Computed values

DFT-r2SCAN run on Ta4W4Mo3 (C2/m), (110) surface, 8.9 Å film finished: work function = 4.60 eV